First-principles data

formula & symmetry & functional & compression modulus [GPa] \\
\hline
HfZrRu2 & Fm-3m & DFT-r2SCAN & 202 \\
TaPd6Ag & P4/mmm & DFT-r2SCAN & 182 \\
trigonal TiVI₆ & P-31m, #162 & DFT-r2SCAN & 8 \\
GaGeS3 & P-31m & r²SCAN+rVV10 & 39 \\
tetragonal Ag₄CuF₅ & I4/m, #87 & DFT-r2SCAN & 82 \\
hexagonal GdPdZn & P-62m, #189 & DFT-r2SCAN & 93 \\
triclinic NiV₁₁O₁₈ & P1, #1 & DFT-r2SCAN & 227 \\
orthorhombic HfTa₃C₄ & Cmmm, #65 & DFT-r2SCAN & 317 \\